Simulation summary

Calculations on KAg2AsCl6 (space group R3) with r²SCAN+rVV10 shifted to the HSE06 gap yield a refractive index at long wavelengths of 1.99, an electronic permittivity of 3.95, a refractive index at 589 nm of 2.06, a birefringence at long wavelengths of 0.031, a birefringence at 589 nm of 0.039 and a Abbe number of 19.